Q: What does DFT-HSE06 give for NiIrSrP2 (I-4m2, #119) (in the unit cell of CaIrNiP2)?
A: The calculated energy band gap is 0.00 eV.

Task: estimate the DFT-r2SCAN result for GaSr5 (P4/mmm, #123) (in the unit cell of Ca5Ga).
Answer: calculated energy band gap 0.00 eV

Task: estimate the HSE12s+SOC result for Al4YSr (F-43m, #216) (+1% biaxial strain in (110), no Poisson relaxation).
Answer: calculated energy band gap 0.00 eV

Task: estimate the DSH result for calcium peroxide (Pna21, #33) (biaxial ε∥ = -3%, (001) plane).
Answer: calculated energy band gap 8.25 eV

Task: estimate the HISS result for W4VZr (F-43m, #216).
Answer: calculated energy band gap 0.00 eV

Q: What does HISS give for Cu8NbTaTi2 (C2/m, #12)?
A: The calculated energy band gap is 0.00 eV.

Q: What does DFT-r2SCAN give for AlIn3As2SbP (Cm, #8)?
A: The calculated energy band gap is 0.49 eV.

Task: estimate the DFT-r2SCAN result for Nb5Ni (Cmmm) (-1% biaxial strain in the (001) plane).
Answer: calculated energy band gap 0.00 eV

Task: estimate the DFT-HSE06 result for Ga2InB2N5 (R3m, #160) (at p = 1.5 GPa).
Answer: calculated energy band gap 2.24 eV

Q: What does DFT-HSE06 give for MoCo2Nb2Ta (Cmmm, #65) (in the unit cell of TaNb2W2Mo)?
A: The calculated energy band gap is 0.00 eV.

Task: estimate the r²SCANh result for Mg3BN3 (P4/mmm) (-1% uniaxial strain along [001]).
Answer: calculated energy band gap 1.17 eV

Task: estimate the GW (G0W0@HSE06) result for rock salt zinc oxide (Fm-3m, #225).
Answer: calculated energy band gap 3.19 eV
In experiments on ZnO (hexagonal), the band gap is 3.44 eV (direct, at low temperature).

Task: estimate the DFT-HSE06 result for PtBaS6 (P-1, #2).
Answer: calculated energy band gap 2.34 eV

Q: What does optB88-vdW give for AlZnIr2 (I4/mmm, #139)?
A: The calculated energy band gap is 0.00 eV.

Q: What does SG4 give for chalcopyrite cadmium tin arsenide (biaxial ε∥ = -1.5%, (100) plane)?
A: The calculated energy band gap is 0.00 eV.
Experiment gives unstrained CdSnAs2 (chalcopyrite, I-42d) a band gap of 0.26 eV (298 K).

Q: What does DFT-HSE06 give for NiPt (R-3m) (+2.25% biaxial strain in the (10-10) plane)?
A: The calculated energy band gap is 0.00 eV.
As measured, unstrained Pt0.5Ni0.5 (alloy, disordered fcc, Fm-3m) has a band gap of 0 eV (a metal, no gap).

Q: What does DFT-HSE06 give for PbBeN2 (I-42d, #122)?
A: The calculated energy band gap is 1.19 eV.

Task: estimate the DFT-HSE06 result for CuPt2Mo (P4/mmm, #123).
Answer: calculated energy band gap 0.00 eV

Q: What does HISS+SOC give for CaB2SnO6 (R-3c, #167)?
A: The calculated energy band gap is 7.15 eV.

Task: estimate the DFT-HSE06 result for RuBa2N2 (I4/mmm, #139).
Answer: calculated energy band gap 0.38 eV

Q: What does HSE12s give for Nb2ScSi2 (P4/mbm, #127)?
A: The calculated energy band gap is 0.00 eV.

Task: estimate the DFT-PBEsol result for YInSc4N6 (C2/m, #12).
Answer: calculated energy band gap 0.73 eV

Q: What does vdW-DF-cx give for Na2K3RbAs2 (P3m1, #156) (ε_[11-20] = -3%, uniaxial)?
A: The calculated energy band gap is 0.27 eV.

Q: What does DFT-HSE06 give for wolframite InTaO4 (P2/c)?
A: The calculated energy band gap is 5.32 eV.

Q: What does mBEEF give for LuLaCN2O2 (P3m1, #156)?
A: The calculated energy band gap is 4.43 eV.

Q: What does DFT-HSE06 give for MoPt2-type Pt2V (Immm, #71) (biaxial ε∥ = -1%, (001) plane)?
A: The calculated energy band gap is 0.00 eV.

Q: What does DFT-HSE06 give for ordered In0.5Al0.5Te (C2/m, #12)?
A: The calculated energy band gap is 1.36 eV.

Task: estimate the DFT-HSE06 result for Mn3PdB2 (Fmm2, #42).
Answer: calculated energy band gap 0.00 eV

Task: estimate the HSEsol result for Pd3Pt4Si (I4/mmm, #139).
Answer: calculated energy band gap 0.00 eV

Task: estimate the optB88-vdW result for Ca2IrZn6 (P-3m1).
Answer: calculated energy band gap 0.00 eV

Q: What does HSEsol give for Zn2CdS2Se (I-4m2, #119)?
A: The calculated energy band gap is 2.28 eV.

Q: What does HSE06@PBE give for Cd2MgSeTe2 (P3m1, #156)?
A: The calculated energy band gap is 1.63 eV.